Computed values

Task: estimate the r2SCAN + T-matrix and Boltzmann transport result for interstitial As (As_i) in zinc-blende BN (defect charge -1, concentration 1e20 cm⁻³, carrier-phonon scattering not included) (remark: this method missed its lab check on dopants that give free carriers; the defect's scattering is probably a little low).
Answer: average phonon-defect relaxation rate 1/τ at 3 THz, force-constant change only 0.19 ns⁻¹, average phonon-defect relaxation rate 1/τ at 4 THz, force-constant change only 0.67 ns⁻¹, average phonon-defect relaxation rate 1/τ at 6 THz, force-constant change only 5.1 ns⁻¹, average phonon-defect relaxation rate 1/τ at 8 THz, force-constant change only 55 ns⁻¹, average phonon-defect relaxation rate 1/τ at 12 THz, force-constant change only 150 ns⁻¹ and average phonon-defect relaxation rate 1/τ at 16 THz, force-constant change only 160 ns⁻¹

Task: estimate the r2SCAN+rVV10//rev-vdW-DF2 result for MoH2Cp adsorbed on Si-terminated tetragonal MoSi2(112) (remark: the same calculation in rev-vdW-DF2 missed its lab check; some starts fell apart, so it may be short-lived).
Answer: E_form (ref. Mo(s), CH4(g), H2(g)) 4.59 eV

Q: What does B2GP-PLYP-D3(BJ)//ωB97X-D3(BJ) give for gas-phase BH2(OH) fragmenting into BH(OH) and atomic hydrogen (remark: not checked against measurements)?
A: The bond dissociation energy (BDE) at 0 K is 4.35 eV.

Q: What does HSE06 on r2SCAN geometries give for an O atom (bonded to 1 In, 1 Ga and 1 Zn; 3.28 Å from the defect) at an O vacancy (charge +2; the missing O was bonded to 2 In and 1 Ga; nearest metals In at 2.6 Å, In at 2.6 Å, Zn at 2.8 Å, In at 2.9 Å and Ga at 3.1 Å) in amorphous InGaZnO4 (cooled at 270 K/ps) (remark: such values missed their lab check; a learned potential made the glass)?
A: The ¹⁷O quadrupolar coupling constant C_Q is 4.92 MHz.

Q: What does ωB97M-V//ωB97X-D3(BJ) give for the gas-phase ion-pair formation e⁻ + Si3H8 → SiH(SiH3)2⁺ + H⁻ + e⁻ (remark: not checked against measurements)?
A: The thermodynamic threshold (T = 0 K) is 10.18 eV.

Task: estimate the r2SCAN + spin-orbit coupling + Boltzmann transport with a constant mean free path result for B2 OsSi (r2SCAN-relaxed structure) (remark: not checked against measurements).
Answer: three-axis-averaged transverse orbital Δρ/ρ(0) at Bℓ = 100 T nm (ℓ the mean free path) 2.3 %, three-axis-averaged transverse orbital Δρ/ρ(0) at Bℓ = 1000 T nm (ℓ the mean free path) 60 %, orbital LMR at B × MFP = 100 T nm (mean of three axes) 1.6 % and orbital LMR at B × MFP = 1000 T nm (mean of three axes) 26 %

Q: What does optB88-vdW//rev-vdW-DF2 give for breakdown of Ir(CH2CHCH2)(CO) already adsorbed on iridium (211) into Ir(CO)* and CH2CHCH2* (remark: this method puts whole depositions too far uphill)?
A: The surface reaction energy ΔE, each adsorbate in its own cell is -0.38 eV.

Q: What does PBE0-D3(BJ)/SMD//B3LYP-D4 give for the Zn-O bond-breaking step in the etching of In, Ga, Zn or Sn oxide (e.g. IGZO or ITO, modeled by the Zn(OH)(H2O)2-OZn(OH)(H2O)2 cluster) by aqueous OH⁻ (3 additional explicit water molecules, 1 M etchant, hydrolysis) (remark: this method missed its lab check; includes the metal's uptake of water; the metal may hold too few waters; forms with a further bridge, which can be much lower, were left out)?
A: The ΔG of the reactant complex vs. separated reactants (25 °C) is -38.5 kJ mol⁻¹, the Gibbs energy of the transition state relative to the separated reactants (Zn-O forms and Zn-O breaks, 25 °C) is 7.7 kJ/mol and the Gibbs energy ΔG of the post-reactive complex relative to the reactants at infinite separation (25 °C) is -27.3 kJ mol⁻¹.

Q: What does r2SCAN meta-GGA give for the Cl dopant at the O site of amorphous In-Ga-O with cation ratio In:Ga = 1:5 (on a threefold-coordinated O site with Ga (1.87, 1.89 Å) and In (2.13 Å) neighbors in the pristine host) (remark: a learned potential made the glass; not checked against measurements; one site in one model; includes a lasting rearrangement of the glass)?
A: The V_O filling energy per ½Cl2 (charge 0 vacant, +1 occupied, ε_F at the CBM, negative if energy is released) is -2.32 eV.

Task: estimate the scalar-relativistic r2SCAN result for an isolated pair of neutral Li and Ta atoms (lowest electronic state found, classical scattering by the repulsive part of the potential, Ta striking Li at rest, by laboratory energy) (remark: not checked against measurements).
Answer: nuclear stopping cross section per target atom at a projectile energy of 2707 eV 405 eV Å², nuclear stopping cross section per target atom at a projectile energy of 8122 eV 653 eV Å², nuclear stopping cross section per target atom at a projectile energy of 27073 eV 985 eV Å² and nuclear stopping cross section per target atom at a projectile energy of 81220 eV 1250 eV Å²

Q: What does ωB97M-V//ωB97X-D3(BJ) give for the gas-phase reaction e + LuOF → LuO + F⁺ + 2e (remark: not checked against measurements)?
A: The thermodynamic threshold (T = 0 K) is 23.22 eV.

Q: What does optB88-vdW//r2SCAN+rVV10 give for (ethylcyclopentadienyl)(pyrrolyl)ruthenium adsorbed on amorphous HfO2 surface bearing 6.7 OH groups per nm² (surface cell area 1.19 nm²) (remark: not checked against measurements; one patch of a glass that a learned potential made)?
A: The molecular adsorption energy, E(surface + molecule) − E(surface) − E(molecule) is -1.96 eV.

Task: estimate the r2SCAN with half a core hole result for an O atom (of a hydroxyl; neighbours In at 2.07 Å (which has 6 O), In at 2.26 Å (6 O); H at 0.984 Å; 0.98 Å from the defect) at interstitial H (charge +1; as a hydroxyl; nearest metals Ga at 2.4 Å, In at 2.6 Å, In at 2.9 Å, In at 3.1 Å and In at 3.3 Å) in amorphous In-Ga-Zn-O (In:Ga:Zn = 10:1:1) (remark: such values missed their lab check; a learned potential made the glass; includes a lasting rearrangement of the glass).
Answer: change in oxygen K-edge X-ray absorption onset energy from that of the same atom without the defect 2.35 eV and O K-edge absorption centroid shift relative to the same atom without the defect 1.64 eV

Task: estimate the DFT (PBEsol) result for about 15 Å of melt-quenched TaN sandwiched between fcc Ir(111) contacts (the lowest in energy of 3 small samples, listed from the bottom up, close-packed rows parallel, the two leads twinned) (remark: the same calculation in r2SCAN missed its lab check; a learned potential made the glass).
Answer: rigid-separation work at the weakest cleavage plane 4.21 J m⁻², relaxed work of separation at the weakest rigid cut 4.04 J m⁻², rigid work of adhesion of the bottom Ir/TaN interface 6.87 J m⁻² and rigid W_sep of the interface between TaN and upper Ir 6.58 J m⁻²

Q: What does r2SCAN meta-GGA give for Si at the Ir(111)/β-Si3N4(0001) coincidence interface (most stable site, solute coverage 1 atom per 1.60 nm², 25:3 coincidence cell, 30° rotation, Si3N4 strained 3.2% and 3.2%) (remark: an idealized interface, with no sites tried inside the Si3N4)?
A: The closest Si-N separation at the solute atom is 1.76 Å, the QTAIM charge of the Si solute is 1.66 e and the V_Vor(Si solute) is 14.8 Å3.

Task: estimate the DFT-LDA result for wurtzite-type Al0.75Sc0.25N doped with hafnium on 8.33% of the cation sites and carbon on 8.33% of the anion sites (unstressed, one Al32Sc12Hf4C4N44 SQS, uniform polarity inversion across the flat-layer hexagonal state) (remark: the same calculation in r2SCAN+rVV10 missed its lab check; real films switch at far lower fields).
Answer: ideal coercive field from the steepest point of the switching energy profile, forward 9.8 MV/cm and intrinsic coercive field for backward switching, from the steepest slope of the energy path 7.4 MV/cm

Q: What does r2SCAN+rVV10//rev-vdW-DF2 give for Rh(211) with adsorbed CF4 (remark: the same calculation in rev-vdW-DF2 missed its lab check; the slab's lower magnetic state isn't used)?
A: The energy of adsorption (negative = exothermic) is -0.28 eV and the formation energy E_f with respect to gaseous HF, CH4 and H2 is 2.25 eV.

Task: estimate the optB88-vdW//r2SCAN+rVV10 result for the reaction O-H* + MoCl5 → O-MoCl4* + HCl at a full inhibitor layer of benzotriazole (bound by benzotriazole + OH* → C6H4N3* + H2O; 3.6 per nm²) on amorphous Al2O3 surface bearing 7.2 OH groups per nm² (surface cell area 1.11 nm²) (remark: not checked against measurements; a structure isn't fully relaxed; from a constrained structure, not a true saddle; one patch of a glass that a learned potential made; the slab has a lower form).
Answer: E_TS − E(separated reactants) 3.16 eV, transition-state energy relative to the adsorbed state 3.90 eV and change in transition-state energy due to the inhibitor (inhibited − uninhibited, most favorable site on each) 4.39 eV

Q: What does r2SCAN with HSE06 band edges give for Rh substituting for Ti (Rh_Ti) in anatase O2Ti (#141)?
A: The E_ZPL (electron capture, initial charge +1) is 2.07 eV, the relaxation energy for electron capture in charge state +1 is 0.59 eV, the ⟨ħω⟩ (e⁻ capture, initial q = +1) is 82 meV, the lower bound on the electron–phonon coupling strength (Huang–Rhys S) for electron capture at defect charge +1 is 7.2, the configuration-coordinate crossing-point barrier for electron capture by the +1 charge state is 0.92 eV and the emission bandwidth at 300 K for electron capture by a center of charge +1 is 0.54 eV.

Q: What does DFT-LDA give for wurtzite AlN containing 16.7 at.% scandium relative to total cations ((0001) thin film, in-plane biaxial strain +2%, one Al40Sc8N48 quasirandom supercell, homogeneous ferroelectric switching along the path through the planar h-BN-like configuration)?
A: The spontaneous polarization P_s (half the switched charge along c) is 111.0 μC cm⁻².

Q: What does ωB97M-V/SMD//B3LYP-D4 with no outer waters give for the [Pb(C5H7O2)(H2O)3]⁺ cation in water (roughly square pyramidal, singlet, ligand bound by 2 carbonyl O; ligand, in any protonation state: acetylacetonate)?
A: The lowest Wiberg bond order from Pb to the ligand's carbonyl O is 0.34, the highest Wiberg bond order from Pb to the ligand's carbonyl O is 0.35, the Pb–O_w Wiberg bond index (min) is 0.13 and the greatest Pb–O_w Wiberg index among the water ligands is 0.20.

Q: What does B2GP-PLYP-D3(BJ)//ωB97X-D3(BJ) give for the gas-phase dissociative ionization e⁻ + NHEt → MeCH=NH⁺ + H + 2 e⁻ (parent molecule: ethylaminyl radical) (remark: not checked against measurements)?
A: The thermodynamic threshold (T = 0 K) is 10.48 eV.

Q: What does scalar-relativistic MP2 give for an isolated pair of neutral C and Xe atoms (lowest electronic state found, relative to the separate atoms) (remark: not checked against measurements)?
A: The V(r = 1 Å) is 71.67 eV, the V(r = 1.1 Å) is 46.64 eV, the V(r = 1.2 Å) is 30.01 eV, the V(r = 1.3 Å) is 19.16 eV, the V(r = 1.4 Å) is 12.19 eV and the V(r = 1.5 Å) is 7.727 eV.

Task: estimate the scalar-relativistic Hartree-Fock result for the sodium–cesium neutral-atom pair in isolation (b = 0 trajectory on the lowest electronic state found, as a function of relative translational energy) (remark: not checked against measurements).
Answer: r_min(E = 1 eV) 2.782 Å, r_min(E = 3 eV) 2.238 Å, r_min(E = 10 eV) 1.775 Å, r_min(E = 30 eV) 1.400 Å, r_min(E = 100 eV) 1.030 Å and r_min(E = 300 eV) 0.777 Å

Task: estimate the PBE0-D3(BJ) result for gaseous Ga(CH2SiMe3)Cl2.
Answer: Ga-C bond length (central atom to ligand) 1.921 Å, Ga-Cl bond length (central atom to ligand) 2.133 Å, partial charge on the central Ga from IAO population analysis 0.84 e and net atomic charge of the central gallium atom by Bader partitioning 1.48 e

Q: What does optB88-vdW//rev-vdW-DF2 give for W(110): cyclo[CH2CH2CH2CH2CH]* → cyclo[CH2CH2CH2CHCH]* + H* (remark: not checked against measurements)?
A: The surface reaction energy ΔE, each adsorbate in its own cell is -0.68 eV.

Q: What does RPBE + dilute-defect thermodynamics with r2SCAN vibrations give for a native Si interstitial (Si_i) in orthorhombic scandium silicide (ScSi) (#63) (lowest-energy non-dumbbell interstitial found, in an open site) (remark: not checked against measurements)?
A: The log10 of the equilibrium defect concentration per lattice site at 400 °C in the stoichiometric crystal is -21.2, the log10 of the equilibrium defect site fraction (per lattice site) at 400 °C, 0.2 at.% Sc excess is -32.6 and the log10 of the equilibrium defect site fraction (per lattice site) at 400 °C, 0.2 at.% Si excess is -13.6.

Q: What does RPBE on r2SCAN+rVV10 geometries give for one nickel atom on free-standing monolayer 1H-MoSe2 with oxygen in place of one selenium of the upper face (remark: not checked against measurements; the path crosses beside the opening; a trap on the path costs more to leave)?
A: The penetration barrier from above, relative to the landing site is 0.93 eV and the penetration barrier from below, relative to the landing site is 1.32 eV.

Q: What does r2SCAN+rVV10 give for the reaction Si-CH3 + H2O → Si-OH + CH4 of one molecule with one Si-CH3 bond in OSG (SiCOH) with two methyl groups per three Si atoms (modeled as Si27C18O45H54) (product state for one representative 1.84 Å Si–C bond, attacked Si initially coordinated by 3 O and 1 C, leaving C by 3 H and 1 Si at 110°, 111° and 111° to that bond) (remark: the glass is a bond-switching model)?
A: The attacked-Si Bader charge is 3.25 e and the net atomic charge of the molecule's O from Bader analysis is -1.46 e.

Task: estimate the rev-vdW-DF2//r2SCAN+rVV10 result for bis(ethylcyclopentadienyl)ruthenium adsorbed on a full inhibitor layer of acetylacetone (enol) (bound by Hacac → C5H7O2* + ½ H2; 3.4 per nm²) on pristine TiN(100) (surface cell area 1.78 nm²) (remark: not checked against measurements; its electronic state is in doubt).
Answer: molecular adsorption energy, E(surface + molecule) − E(surface) − E(molecule) -0.53 eV

Task: estimate the HSE06 hybrid DFT result for Re substituting for Ga (Re_Ga) in β-Ga2O3 (#12) (minimum-energy configuration at every charge state) (remark: the supercell may bias an open shell's anisotropy; not checked against measurements).
Answer: lowest diagonal component of the elastic dipole tensor in its principal axes, for charge state +1 and a Fermi level at the valence band edge (positive if it swells the crystal) 3.6 eV, intermediate principal value of the elastic dipole tensor (positive = expansive) for charge state +1, Fermi level at the VBM 5.8 eV and largest principal elastic dipole component, q = +1, Fermi level referenced to and set at the VBM (positive sign for lattice dilation) 6.8 eV

Q: What does r2SCAN ΔSCF on HSE06 geometries give for an O atom (bonded to 2 Hf at 1.91 to 1.98 Å with an angle of 155°; 3.1 Å into the amorphous HfO2 from the interface) in a stack of a-HfO2-coated a-Al2O3 (remark: atoms' shifts narrowly missed their lab check; one small model of the interface)?
A: The O 1s core-electron binding energy shift (ΔCEBE), with the a-HfO2 interior average set to zero is -0.55 eV.